DFT-PBEsol predicts that Y3Tc2Ge3 (Cmcm) has a mass density of 7.12 g/cm^3 and a total density of states (TDOS) at EF of 0.82 per eV per atom.
r²SCAN+rVV10 gives tetragonal CsCuMoSe4 (I-4, tetragonal) a mass density of 5.07 g/cm^3, an energy above the convex hull of competing phases of 4 meV atom⁻¹ and a cohesive energy per atom of 3.85 eV per atom.
r²SCAN+rVV10 gives orthorhombic barium orthotitanate (Cmcm, orthorhombic) a mass density of 6.05 g/cm^3, an energy above the convex hull of competing phases of -10 meV atom⁻¹ and a cohesive energy per atom of 6.32 eV per atom. Measurements on Ba2TiO4 (P21/c) find a density of 5.3 g/cm³ (pycnometric).
DFT-r2SCAN predicts that YCo2Al2C (P4/mmm) has a mass density of 5.51 g/cm^3, a cohesive energy per atom of 5.02 eV per atom and a total density of states (TDOS) at EF of 0.365 per eV per atom.
r²SCAN+D4 predicts that monoclinic metaarsenous acid (P21, monoclinic) has a mass density of 3.63 g/cm^3 and an energy above the convex hull of competing phases of 12 meV atom⁻¹.
DFT-r2SCAN predicts that tetragonal Mg4GeS5 (I4, tetragonal) has a mass density of 3.01 g/cm^3 and a cohesive energy per atom of 3.90 eV per atom.
DFT-r2SCAN predicts that hexagonal ScVN2 (P63/mmc, hexagonal) has a mass density of 5.31 g/cm^3, an energy above the convex hull of competing phases of 70 meV atom⁻¹ and a cohesive energy per atom of 6.27 eV per atom.
DFT-r2SCAN gives rhombohedral Li2NiSi (R-3m, rhombohedral) a mass density of 3.53 g/cm^3, an energy above the convex hull of competing phases of -1 meV atom⁻¹, a cohesive energy per atom of 3.50 eV per atom and a total density of states (TDOS) at EF of 0.37 per eV per atom.
DFT-r2SCAN gives hexagonal LaPtSb (P63mc, hexagonal) a mass density of 9.90 g/cm^3, an energy above the convex hull of competing phases of -96 meV atom⁻¹, a cohesive energy per atom of 5.38 eV per atom and a total density of states (TDOS) at EF of 0.20 per eV per atom.
DFT-r2SCAN gives LiSrAlH6 (F-43m) a mass density of 2.13 g/cm^3, an energy above the convex hull of competing phases of 27 meV atom⁻¹ and a cohesive energy per atom of 2.73 eV per atom.
r²SCAN+rVV10 predicts that Cs2ZnSiTe4 (P2/c) has a mass density of 4.62 g/cm^3, an energy above the convex hull of competing phases of -4 meV atom⁻¹ and a cohesive energy per atom of 3.03 eV per atom.
DFT-PBEsol predicts that V2SnC MAX phase (P63/mmc) has a mass density of 7.34 g/cm^3 and a total density of states (TDOS) at EF of 0.74 per eV per atom.
r²SCAN+rVV10 gives rhombohedral Sr3InRhO6 (R-3c, rhombohedral) a mass density of 6.33 g/cm^3, an energy above the convex hull of competing phases of -57 meV atom⁻¹ and a cohesive energy per atom of 5.30 eV per atom.
vdW-DF3-opt2 gives rhombohedral arsenic triselenide (R-3m, rhombohedral) a mass density of 5.58 g/cm^3 and an energy above the convex hull of competing phases of -31 meV atom⁻¹. When As2Se3 (monoclinic, P21/c) is measured, the density is 4.85 g/cm³ (single crystal, 293 K).
r²SCAN+rVV10 predicts that 1T-HfTe2 (P-3m1) has a mass density of 7.78 g/cm^3, an energy above the convex hull of competing phases of -125 meV atom⁻¹, a cohesive energy per atom of 4.88 eV per atom and a total density of states (TDOS) at EF of 0.12 per eV per atom.
r²SCAN+rVV10 predicts that rhombohedral lithium nitrate (R-3c, rhombohedral) has a mass density of 2.49 g/cm^3, an energy above the convex hull of competing phases of -278 meV atom⁻¹ and a cohesive energy per atom of 4.08 eV per atom. Experiment gives LiNO3 (R-3c) a density of 2310 kg/m³ (solid near melting temperature).
DFT-r2SCAN predicts that ZrCuGa (P63/mmc) has a mass density of 7.54 g/cm^3, an energy above the convex hull of competing phases of 24 meV atom⁻¹, a cohesive energy per atom of 4.62 eV per atom and a total density of states (TDOS) at EF of 0.75 per eV per atom.
DFT-r2SCAN predicts that Cd3TeO6 (R-3) has a mass density of 6.88 g/cm^3, an energy above the convex hull of competing phases of -60 meV atom⁻¹ and a cohesive energy per atom of 3.57 eV per atom.
r²SCAN+rVV10 gives rhombohedral cadmium hydroxybromide (R3m, rhombohedral) a mass density of 5.42 g/cm^3, an energy above the convex hull of competing phases of -4 meV atom⁻¹ and a cohesive energy per atom of 3.15 eV per atom.
DFT-PBE gives tetragonal Y2MgAu2 (P4/mbm, tetragonal) a mass density of 8.25 g/cm^3, an energy above the convex hull of competing phases of 17 meV atom⁻¹, a cohesive energy per atom of 3.96 eV per atom and a total density of states (TDOS) at EF of 1.02 per eV per atom.
DFT-r2SCAN gives rhombohedral Li7PbSi2 (R3m, rhombohedral) a mass density of 2.98 g/cm^3, a cohesive energy per atom of 2.58 eV per atom and a total density of states (TDOS) at EF of 0.239 per eV per atom.
r²SCAN+rVV10 gives orthorhombic yttrium metaborate (Ibam, orthorhombic) a mass density of 3.72 g/cm^3, an energy above the convex hull of competing phases of 4 meV atom⁻¹ and a cohesive energy per atom of 7.01 eV per atom.
r²SCAN+rVV10 gives PbSn2S3 (I4/mmm) a mass density of 6.02 g/cm^3, an energy above the convex hull of competing phases of 66 meV atom⁻¹, a cohesive energy per atom of 3.72 eV per atom and a total density of states (TDOS) at EF of 0.01 per eV per atom.
r²SCAN+rVV10 predicts that trigonal AgBiHgI6 (P312, trigonal) has a mass density of 6.34 g/cm^3, an energy above the convex hull of competing phases of 14 meV atom⁻¹ and a cohesive energy per atom of 2.07 eV per atom.
DFT-r2SCAN predicts that hexagonal Nb3S4 (P63/m, hexagonal) has a mass density of 4.95 g/cm^3, an energy above the convex hull of competing phases of -21 meV atom⁻¹, a cohesive energy per atom of 5.75 eV per atom and a total density of states (TDOS) at EF of 0.48 per eV per atom.
DFT-PBE gives tetragonal Na2MgIn3 (P4/mmm, tetragonal) a mass density of 4.42 g/cm^3, an energy above the convex hull of competing phases of 14 meV atom⁻¹, a cohesive energy per atom of 1.89 eV per atom and a total density of states (TDOS) at EF of 0.43 per eV per atom.
DFT-r2SCAN predicts that Sc2Rh3In (P4/mmm) has a mass density of 8.63 g/cm^3, an energy above the convex hull of competing phases of 54 meV atom⁻¹, a cohesive energy per atom of 5.38 eV per atom and a total density of states (TDOS) at EF of 0.31 per eV per atom.
DFT-r2SCAN predicts that CsKLiGaF6 (P4/nmm) has a mass density of 4.17 g/cm^3, an energy above the convex hull of competing phases of 19 meV atom⁻¹ and a cohesive energy per atom of 4.21 eV per atom.
DFT-r2SCAN predicts that triclinic KNaB2O4 (P1, triclinic) has a mass density of 2.42 g/cm^3, an energy above the convex hull of competing phases of 18 meV atom⁻¹ and a cohesive energy per atom of 5.64 eV per atom.
r²SCAN+rVV10 predicts that cubic Cs2ZnOs(CN)6 (Fm-3m, cubic) has a mass density of 3.81 g/cm^3, an energy above the convex hull of competing phases of -22 meV atom⁻¹ and a cohesive energy per atom of 5.69 eV per atom.
DFT-r2SCAN predicts that Ti2SiH (I4/mcm) has a mass density of 4.33 g/cm^3, an energy above the convex hull of competing phases of -35 meV atom⁻¹, a cohesive energy per atom of 4.85 eV per atom and a total density of states (TDOS) at EF of 0.48 per eV per atom.
DFT-r2SCAN gives rhombohedral YInS2 (R-3m, rhombohedral) a mass density of 4.32 g/cm^3, an energy above the convex hull of competing phases of 58 meV atom⁻¹ and a cohesive energy per atom of 4.73 eV per atom.